{"formula": "MgHfN2", "sg": "#141", "xc": "HSE06", "calculated Eg^dir [eV]": 1.78}
{"formula": "Rb2PaF7", "sg": "#15", "xc": "an optimally tuned hybrid with spin-orbit coupling", "calculated band gap [eV]": 8.92}